tetragonal PtCd2In (P4_2/mnm) by r2SCAN+rVV10 -> formation enthalpy -0.3 eV per atom